Simulation summary

crystal  space group  theory  O vacancy formation energy E_vac at the surface [eV]
V4Ti2O9  P-3c1, No. 165  r²SCAN  5.59
VBa3O5  I4/mcm, No. 140  r²SCAN+U  4.88